{"compound": "As₂Se₃ glass", "system": "reaction As-Se + H2 → As-H + H-Se of one molecule with one As-Se bond, at one 2.46 Å bond picked as typical, with the attacked As bonded to 3 Se, and the leaving Se to 1 Se and 1 As at an angle of 108° to the bond, at the transition state", "method": "r2SCAN+rVV10", "remark": "a learned potential made the glass; other bonds change too", "imaginary wavenumber ν̃‡ with the spectator glass atoms fixed [cm-1]": 575, "distance between the attacked As and the leaving Se [Å]": 3.24, "distance from the molecule-derived attacking H to the attacked As site [Å]": 1.98, "H(attacking)–H(transferred) distance [Å]": 0.84, "interatomic distance between the departing Se and the migrating H [Å]": 1.96}
{"compound": "Nb₂O₅ glass", "system": "reaction Nb-O + H2S → Nb-SH + H-O of one molecule with one Nb-O bond, TS structure for a 2.01 Å scissile bond chosen as representative, where the attacked niobium has 5 O ligands and the leaving oxygen binds 2 Nb at 141° to the bond", "method": "r2SCAN+rVV10", "remark": "a learned potential made the glass; the attacked bond doesn't fully break", "imaginary wavenumber ν̃‡ with the spectator glass atoms fixed [cm-1]": 760, "distance between the attacked Nb and the leaving O [Å]": 2.21, "Nb–S_mol distance at the attacked Nb [Å]": 2.58, "S–H distance (S from the molecule, H the transferred atom) [Å]": 1.66, "interatomic distance between the departing O and the migrating H [Å]": 1.21}
{"compound": "GeSe glass", "system": "reaction Ge-Se + HF → Ge-F + H-Se of one molecule with one Ge-Se bond, Ge–Se site (2.4 Å, chosen for a low product energy), transition state: attacked Ge bonded to 4 Se, leaving Se to 2 Ge, angle 94° relative to the bond", "method": "r2SCAN+rVV10", "remark": "a learned potential made the glass; other bonds change too", "imaginary wavenumber ν̃‡ with the spectator glass atoms fixed [cm-1]": 386, "distance between the attacked Ge and the leaving Se [Å]": 2.48, "Ge–F_mol distance at the attacked Ge [Å]": 2.81, "F–H distance (F from the molecule, H the transferred atom) [Å]": 1.45, "interatomic distance between the departing Se and the migrating H [Å]": 1.58}
{"compound": "amorphous SiOCN with 11% H (modelled as Si40O40N18C10H14)", "system": "reaction Si-N + CH3OH → Si-OCH3 + H-N of one molecule with one Si-N bond, at one 1.72 Å bond picked for a low transition state, with the attacked Si bonded to 1 O and 3 N, and the leaving N to 1 H and 2 Si at angles of 116° and 116° to the bond, at the transition state", "method": "r2SCAN+rVV10", "remark": "the glass is a bond-switching model; the attacked bond doesn't fully break", "imaginary wavenumber ν̃‡ with the spectator glass atoms fixed [cm-1]": 1064, "distance between the attacked Si and the leaving N [Å]": 1.86, "Si–O_mol distance at the attacked Si [Å]": 1.90, "O–H distance (O from the molecule, H the transferred atom) [Å]": 1.17, "interatomic distance between the departing N and the migrating H [Å]": 1.34}
{"compound": "a-SiO₂ (1 OH per 6 Si, Si₃₆O₇₅H₆ supercell)", "system": "reaction Si-O + H2S → Si-SH + H-O of one molecule with one Si-O bond, TS structure for a 1.59 Å scissile bond chosen as representative, where the attacked silicon has 4 O ligands and the leaving oxygen binds 2 Si at 172° to the bond", "method": "r2SCAN+rVV10", "remark": "the glass is a bond-switching model; the attacked bond doesn't fully break", "imaginary wavenumber ν̃‡ with the spectator glass atoms fixed [cm-1]": 82, "distance between the attacked Si and the leaving O [Å]": 1.81, "Si–S_mol distance at the attacked Si [Å]": 2.50, "S–H distance (S from the molecule, H the transferred atom) [Å]": 1.94, "interatomic distance between the departing O and the migrating H [Å]": 1.04}
{"compound": "GeSe₂ glass", "system": "reaction Se-Se + H2S → Se-SH + H-Se of one molecule with one Se-Se bond, at one 2.34 Å bond picked for a low transition state, with the attacked Se bonded to 1 Se and 1 Ge, and the leaving Se to 1 Se and 1 Ge at an angle of 102° to the bond, at the transition state", "method": "r2SCAN+rVV10", "remark": "a learned potential made the glass; other bonds change too", "imaginary wavenumber ν̃‡ with the spectator glass atoms fixed [cm-1]": 60, "attacked selenium to leaving selenium distance [Å]": 3.44, "Se–S_mol distance at the attacked Se [Å]": 2.58, "S–H distance (S from the molecule, H the transferred atom) [Å]": 1.51, "interatomic distance between the departing Se and the migrating H [Å]": 1.96}
{"compound": "Y₂O₃ glass", "system": "reaction Y-O + H2 → Y-H + H-O of one molecule with one Y-O bond, transition structure for attack on a 2.32 Å bond picked for a low-energy TS, target Y 6-fold coordinated by O, leaving O 3-fold by Y at 96° and 131° to the bond", "method": "r2SCAN+rVV10", "remark": "a learned potential made the glass; other bonds change too", "imaginary wavenumber ν̃‡ with the spectator glass atoms fixed [cm-1]": 344, "distance between the attacked Y and the leaving O [Å]": 3.29, "distance from the molecule-derived attacking H to the attacked Y site [Å]": 2.50, "H(attacking)–H(transferred) distance [Å]": 0.91, "interatomic distance between the departing O and the migrating H [Å]": 1.36}
{"compound": "amorphous Hf2Si2O5N2", "system": "reaction Si-O + H2 → Si-H + H-O of one molecule with one Si-O bond, at one 1.66 Å bond picked as typical, with the attacked Si bonded to 2 O and 2 N, and the leaving O to 1 Si and 2 Hf at angles of 92° and 97° to the bond, at the transition state", "method": "r2SCAN+rVV10", "remark": "a learned potential made the glass; other bonds change too; the highest of 2 saddles", "imaginary wavenumber ν̃‡ with the spectator glass atoms fixed [cm-1]": 282, "distance between the attacked Si and the leaving O [Å]": 1.76, "distance from the molecule-derived attacking H to the attacked Si site [Å]": 2.15, "H(attacking)–H(transferred) distance [Å]": 1.22, "interatomic distance between the departing O and the migrating H [Å]": 1.06}